{"formula": "BeCd2PbSe4", "sg": "Pmm2", "xc": "PET-OMat-S (machine-learned potential)", "volume per atom [Å3/atom]": 28.0}
{"formula": "pentaniobium trisilicide", "sg": "I4/mcm", "xc": "PBE", "crystal density [g/cm^3]": 7.027, "nearest-neighbor distance averaged over all atoms [angstrom]": 2.573, "lattice constant a [angstrom]": 6.598, "c-axis length [angstrom]": 11.92, "mean radius of the first coordination shell around the silicon site [angstrom]": 2.667, "observed": "density 7.11 g/cm³ (α, Cr5B3 type), a = 10.026, c = 5.071 Å (β, W5Si3 type)"}
{"formula": "GeScInS4", "sg": "R3m", "xc": "rVV10", "formation enthalpy [eV/atom]": -1.04}
{"formula": "Sc-Nb-Ni compound ScNbNi2", "sg": "Pm", "xc": "MACE-MPA-0 (machine-learned potential)", "volume per atom [Å3/atom]": 15.4}
{"formula": "Lu-Y-Fe compound Lu2YFe", "sg": "Pnma", "xc": "PBE", "highest spin magnetic moment among all atomic sites [μ_B]": 0.000}
{"formula": "AgCuAs2S2", "sg": "Pmn2_1", "case": "uniaxial [100] strain of -1.5%, laterally clamped", "xc": "PBE+D3", "average DOS within approximately ±0.4 eV of the Fermi level [states/eV per atom]": 0.085, "E_strain [meV/atom]": 1.344, "uniaxial normal stress (compression negative) [GPa]": -1.374}
{"formula": "Ge3Si3N8", "sg": "P-6", "case": "-3% biaxial strain in the (0001) plane", "xc": "PBEsol", "volume per atom [Å3/atom]": 10.9}
{"formula": "lead nickel nitride (Pb2NiN2)", "sg": "I4/mmm", "case": "at 8 GPa", "xc": "vdW-DF2", "volume per atom [Å3/atom]": 17.9}
{"formula": "HfPb5C3Ge3", "sg": "P3m1", "xc": "PBE", "remark": "doubtful: it includes the strain energy of another functional's geometry", "formation enthalpy [eV/atom]": 1.01}
{"formula": "cadmium copper oxide (CdCu3O4)", "sg": "Cm", "xc": "PET-OMat-S (machine-learned potential)", "G_VRH [GPa]": 16.48, "Hill Young's modulus E_H [GPa]": 47.10, "Hill-averaged Poisson ratio": 0.429, "aggregate compressional wave velocity V_P [km/s]": 4.712, "aggregate shear-wave velocity V_S [km/s]": 1.660, "Debye temperature from elastic constants [K]": 240.5}
{"formula": "scandium tantalate", "sg": "I-4m2", "xc": "r2SCAN", "reciprocal of the direction-averaged inverse hole effective mass [m0]": 1.848}
{"formula": "tantalum niobium phosphide (TaNbP2)", "sg": "P-6m2", "xc": "PET-OMat-S (machine-learned potential)", "volume per atom [Å3/atom]": 16.3}